r²SCAN+rVV10 run on α-AlF3(01-12) at its fivefold site, ligand transfer F* + GaCl3 → Cl* + GaFCl2, which hands Cl to a top Al atom (originally bonded to 5 F), 1.92 nm² cell (remark: not checked against measurements) finished: energy of the most strongly bound state found (relative to the separated reactants) = -2.12 eV